Computed values

crystal; system; method; mean 2D Young's modulus [N/m]
gallium selenide GaSe; atomically thin sheet; r2SCAN meta-GGA; 77.39
AlB3N4; sheet; SevenNet-l3i5 (machine-learned potential); 177.5